Formula	Space group	Case	Theory	Remark	Result	lab value
BeZnSi$_2$P$_4$	I$\bar{4}$, no. 82	Cd$_{\mathrm{Zn}}$ center, on 1 of 5 sublattice sites	HSE06 hybrid DFT	-	calculated max. energy gap near E$_F$ 2.009 eV; calculated HOMO-LUMO energy gap ΔE$_{HL}$ 2.009 eV	-
La6UO12	R-3	neutral H interstitial, 38-atom cell	HSE06 hybrid DFT	-	calculated max. energy gap near E$_F$ 1.716 eV; calculated HOMO-LUMO energy gap ΔE$_{HL}$ 1.471 eV; total spin moment per cell 1 μB; largest atomic spin magnetic moment 1.072 μB	-
palmierite-type Ba$_3$Nb$_2$O$_8$	-	Ge$_{\mathrm{Nb}}$ center, on 1 of 4 sublattice sites	HSE06 hybrid DFT	-	calculated max. energy gap near E$_F$ 5.183 eV; calculated HOMO-LUMO energy gap ΔE$_{HL}$ 0.613 eV; total spin moment per cell 1 μB; largest atomic spin magnetic moment 0.478 μB	-
TiZrTaSe$_6$	-	Co$_{\mathrm{Ti}}$ center in a sheet, on 1 of 4 sublattice sites	HSE06 hybrid DFT	-	calculated max. energy gap near E$_F$ 0.357 eV; calculated HOMO-LUMO energy gap ΔE$_{HL}$ 0.000 eV	-
Zr$_2$NiS$_4$	Cm, no. 8	-	PBE0-1/3	-	calculated max. energy gap near E$_F$ 1.990 eV; calculated HOMO-LUMO energy gap ΔE$_{HL}$ 1.990 eV	-
TiGe3O8	P2/m	neutral Ge vacancy (site 2 of 2), 48-atom cell	HSE06 hybrid DFT	-	calculated max. energy gap near E$_F$ 1.967 eV; calculated HOMO-LUMO energy gap ΔE$_{HL}$ 1.967 eV; total spin moment per cell 4 μB; largest atomic spin magnetic moment 0.787 μB	-
MgCd3SeTe3	Amm2	Sb substituting for Se, 1 in 4	mBEEF	-	calculated max. energy gap near E$_F$ 1.147 eV; calculated HOMO-LUMO energy gap ΔE$_{HL}$ 0.000 eV	-
zinc-blende CdTe	F-43m	Zr substituting for Cd, 1 in 16	TM	doubtful: the moment doesn't fit the electron count, so bands are partly filled on this k-mesh	calculated max. energy gap near E$_F$ 1.092 eV; calculated HOMO-LUMO energy gap ΔE$_{HL}$ 0.000 eV	undoped CdTe (F-43m): band gap = 1.5 eV (bulk)